Simulation summary

r2SCAN+rVV10 run on InAlSn3N4 (space group P3m1, #156) finished: density = 5.53 g/cc, E_hull (compound itself excluded from the hull) = 127 meV/atom, E_coh = 4.29 eV atom⁻¹, density of states at the Fermi energy = 0.17 per eV per atom
r2SCAN run on SrCrSi (space group P4/nmm, #129) finished: density = 4.00 g/cc, E_coh = 3.60 eV atom⁻¹, density of states at the Fermi energy = 0.516 per eV per atom
r2SCAN run on AcFeNiGe2 (space group I-4m2) finished: density = 8.52 g/cc, E_hull (compound itself excluded from the hull) = 77 meV/atom, E_coh = 4.62 eV atom⁻¹, density of states at the Fermi energy = 0.80 per eV per atom
PBEsol run on Hf2Fe2BeSiH2 (space group C2/m, #12) finished: density = 9.91 g/cc, E_hull (compound itself excluded from the hull) = 158 meV/atom, density of states at the Fermi energy = 0.79 per eV per atom